1. Ta2Ru3Ge (P4/mmm): DFT (r2SCAN) shortest Ru–Ge bond length 2.60 Å, shortest Ta–Ru bond length 2.73 Å
2. Ti2AuSn (I4/mmm): DFT (r2SCAN) magnitude of the Ti spin magnetic moment with spin-orbit coupling 1.05 μ_B
3. Na3Mg2SbS6 (C2/m): hybrid DFT (HSE06) theoretical minimum direct band gap 2.12 eV, theoretical E_gap with SO coupling 2.01 eV, theoretical direct band gap with SOC 2.12 eV
4. VWMnCo9 (R3m): DFT (r2SCAN) magnitude of the V spin magnetic moment with spin-orbit coupling 1.51 μ_B, magnitude of the W spin magnetic moment with spin-orbit coupling 0.36 μ_B, magnitude of the Mn spin magnetic moment with spin-orbit coupling 3.48 μ_B, total ms (with SOC) 13.08 μB per formula unit